First-principles data

Compound, Space group, Case, Theory, Harmonic average of the effective mass of holes over crystal directions [m_0]
In3AlP4, Cm, on the lattice of Ga3AlP4, r2SCAN+D3(BJ), 0.283
SrF2 (strontium fluoride), No. 62, -, DFT (LDA), 2.124